Simulation summary

Formula, System, Functional, Si partial atomic charge (IAO) [e], Mean intrinsic atomic orbital charge per oxalate ligand [e]
[Si(C2O4)3]²⁻(aq), "octahedral, singlet, ligand bound by 6 carboxyl O; ligand, in any protonation state: oxalate", ωB97M-V/SMD//B3LYP-D4 with no outer waters, 1.86, -1.28